First-principles data

Compound; Space group; Case; Method; Result
orthorhombic Pd2KRbF6; Pmma; -; r2SCAN linear response, mean field; Néel temperature in the mean-field approximation (linear response) 1063 K
barium monoferrite (BaFe2S4); I4/m; -; r2SCAN linear response, mean field; Néel temperature in the mean-field approximation (linear response) 2170 K
tetragonal FeRbTe2; I-4m2; -; r2SCAN linear response, mean field; Néel temperature in the mean-field approximation (linear response) 1028 K
rhombohedral Os2CaO6; R32; -; r2SCAN linear response, mean field; Néel temperature in the mean-field approximation (linear response) 992 K
tetragonal CoCsO2; I-42d; transition: Néel; r2SCAN linear response, mean field; Néel temperature in the mean-field approximation (linear response) 855 K
orthorhombic MnYCsS3; Cmcm; -; r2SCAN linear response, mean field; Néel temperature in the mean-field approximation (linear response) 274 K
rhombohedral CrFe2O3F3; R-3; transition: Néel; r2SCAN+U linear response; "Néel temperature in the mean-field approximation (linear response) 634 K; linear-response Curie–Weiss temperature ΘCW -550 K; magnon band width W_mag (linear-response method) 96 meV"
tetragonal Tc2TiBa3O9; P4/mmm; -; r2SCAN linear response, mean field; Néel temperature in the mean-field approximation (linear response) 1165 K
trigonal Fe3CoRbO7; P3; -; r2SCAN linear response, mean field; Néel temperature in the mean-field approximation (linear response) 1624 K
Fe2VSi; Fm-3m; transition: Néel; r2SCAN linear response, mean field; Néel temperature in the mean-field approximation (linear response) 482 K
orthorhombic Mn4MgTe5; Cmcm; transition: Néel; r2SCAN linear response, mean field; Néel temperature in the mean-field approximation (linear response) 459 K
RbCoCl3; P4/mmm; -; r2SCAN linear response, mean field; Néel temperature in the mean-field approximation (linear response) 473 K